First-principles data

With r2SCAN, we obtain for V3PtB4 (Pmmm, no. 47) ((001) in-plane biaxial strain of +3%) a density of states within about 0.2 eV of the Fermi level of 0.693 states/eV per atom, an energy relative to the unstrained cell of 21.25 meV/atom and a mean in-plane stress, positive in tension of 12.33 GPa. Calculations on Ga3Al4P6As (R3m, no. 160) ((0001) in-plane biaxial strain of +1.2%) with MACE-MPA-0 (machine-learned potential) yield a volume of 21.5 Å³ per atom. With HSE06, we obtain for Nb4CrCuB4 (P4/m) (remark: doubtful: it includes the strain energy of another functional's geometry) an energy of formation of -0.60 eV per atom. Calculations on ZrIr2SiGe (I4mm, no. 107) (-4.5% axial strain in the [001] direction) with PBEsol yield a volume of 15.6 Å³ per atom. Calculations on AuGaO2 (P63/mmc) with PBEsol+SOC yield a density of states within about 0.2 eV of the Fermi level of 0.101 states/eV per atom. With PBEsol, we obtain for CaSnF6 (Fm-3m, no. 225) an energy of formation of -3.08 eV per atom. Calculations on Ta2MoSiC4 (P3m1, no. 156) with r2SCAN yield a volume of 12.9 Å³ per atom. Calculations on Li2SnF6 (P321, no. 150) ((10-10) in-plane biaxial strain of -1%) with evGW0@r2SCAN (remark: doubtful: the cell may not be fully relaxed) yield a calculated smallest direct gap of 10.74 eV. Calculations on PtAg (R-3m, no. 166) (+1% (0001) biaxial strain, out-of-plane dimension fixed) with PBEsol yield a density of states within about 0.2 eV of the Fermi level of 0.759 states/eV per atom, a mean Fermi velocity of 4.780 10⁵ m/s, an energy relative to the unstrained cell of 4.398 meV/atom and a mean in-plane stress, positive in tension of 4.362 GPa. With HSE06, we obtain for HfO2 (P42/nmc, no. 137) (+0.8% axial strain in the [110] direction) (remark: doubtful) a hole mass (harmonic mean over directions) of 1.557 m_e. Calculations on WRh3 (I4/mmm, no. 139) with HSEsol (remark: without LO-TO splitting) yield a top optical phonon of 251 cm⁻¹. With MACE-MPA-0 (machine-learned potential), we obtain for MnFeGe2 (P4/mmm, no. 123) a volume of 12.1 Å³ per atom. Calculations on In4AlSb2As3 (R3m) with r2SCAN yield a volume of 30.0 Å³ per atom. With SCAN, we obtain for Rh4Co2In2BC (I4/mmm, no. 139) a net moment of 0.26 μB per atom. Calculations on Fe7InN2 (Fm-3m, no. 225) ((001) in-plane biaxial strain of +1.5%) with PBEsol (remark: doubtful) yield a net moment of 1.38 μB per atom. Calculations on CaIrO3-type Fe2O3 (-2.4% (001) biaxial strain, out-of-plane dimension fixed) with PBEsol yield a density of states within about 0.2 eV of the Fermi level of 0.781 states/eV per atom, a spin polarisation near the Fermi level of -76.66 % and a largest spin moment on one atom of 3.683 μB. Experimentally, unstrained Fe2O3 (α, corundum, R-3c) has an ordered moment of 5 μB (for Fe, approximate, neutron diffraction). Calculations on YMn2C2 (I4/mmm, no. 139) (using the YMn2B2 cell parameters) with PBEsol yield a density of states within about 0.2 eV of the Fermi level of 0.811 states/eV per atom, a spin polarisation near the Fermi level of -3.77 %, a largest spin moment on one atom of 0.786 μB, a magnetocrystalline anisotropy (positive for an easy axis) of 0.072 meV/atom, a magnetocrystalline anisotropy per volume (positive for an easy axis) of 0.996 MJ/m³ and an orbital moment of the most magnetic element of 0.009 μB. With PBEsol, we obtain for VMnCoPd (Pmmm) (on the lattice of VMnCoNi) (remark: doubtful) a net moment of 0.30 μB per atom. With PBEsol, we obtain for MnTe2 (Pnnm) a net moment of 0.00 μB per atom. With PET-OMat-S (machine-learned potential), we obtain for Mg2Zn2S2TeSe (Pm, no. 6) a bulk modulus of 50 GPa. With PBEsol, we obtain for corundum-type V2O3 (R-3c, no. 167) ((11-20) in-plane biaxial strain of +1%) a net moment of 0.44 μB per atom. With PET-OMat-S (machine-learned potential), we obtain for TiV4W (F-43m, no. 216) a volume of 14.5 Å³ per atom. Calculations on W2N3 (P63/mmc) with HSE06+D3(BJ) yield a calculated band gap of 0.00 eV. With PET-MAD-S 1.6 (machine-learned potential), we obtain for Cu2ZnSnS3Se (Cc, no. 9) a volume of 20.8 Å³ per atom. With PBEsol+DMFT, we obtain for LiZrCoSi (P-43m, no. 215) a largest lasting moment of a d shell in the paramagnet of 0.705 μB, a largest instantaneous moment of a d shell of 1.460 μB and a mass enhancement of the quasiparticles of 1.620. With mBEEF, we obtain for Cu2Co8In5Ga (I4/mmm, no. 139) (remark: doubtful: it includes the strain energy of another functional's geometry) an energy of formation of 0.12 eV per atom. Calculations on OsCl4 (Cmmm, no. 65) (+2% (001) biaxial strain, out-of-plane dimension fixed) with HSE06+D3 yield a mean distance to the nearest neighbour of 2.303 Å, a shortest distance from Cl to its first shell of neighbours of 2.253 Å and a longest distance from Cl to its first shell of neighbours of 2.377 Å. Calculations on Nb2SnReSe8 (Cm, no. 8) (+0.75% axial strain in the [010] direction) with rev-vdW-DF2 (remark: doubtful: the average over energy may be far from the value at the Fermi level itself, and can even change the other way) yield a density of states within about 0.4 eV of the Fermi level of 0.426 states/eV per atom. Calculations on LiSr2AgP2 (Amm2) with HSE06 yield a calculated band gap of 1.20 eV. Calculations on FeCo2B (Pnma, no. 62) ((100) in-plane biaxial strain of -1%) with PBEsol yield a density of states within about 0.4 eV of the Fermi level of 0.956 states/eV per atom, a spin polarisation near the Fermi level of -48.22 %, a largest spin moment on one atom of 2.270 μB, an energy relative to the unstrained cell of 1.192 meV/atom and a mean in-plane stress, positive in tension of -2.159 GPa. With BEEF-vdW, we obtain for NdS3 (Cmcm, no. 63) a net moment of 0.73 μB per atom. With MACE-MPA-0 (machine-learned potential), we obtain for SrAg3 (Pnma, no. 62) a volume of 24.6 Å³ per atom.